Computed values

Within DFT-PBE, SnGeSeTe (Pmm2, no. 25) (biaxially strained by +1.5% in the (001) plane) is found to have a volume of 29.9 Å³/atom.
GdPt5 (P6/mmm, no. 191) was studied in PET-OMat-S (machine-learned potential) (remark: without LO-TO splitting), where its maximum zone-center phonon frequency (no LO-TO splitting) equals 229 cm-1.